With r²SCAN+U+rVV10, we obtain for I₈Na₃Tl₃V (space group R-3m, No. 166) an energy of formation of -0.99 eV/atom.
Calculations on CaPt₂Si₂Zn (space group P-3m1, No. 164) with r2SCAN yield an energy of formation of -0.78 eV/atom.
With r2SCAN, we obtain for Rh₃TiZr₂ (space group Immm, No. 71) an energy of formation of -0.88 eV/atom.
Calculations on BaBr₄CsCu (space group P2₁/m, No. 11) with r²SCAN+rVV10 yield an energy of formation of -1.78 eV/atom.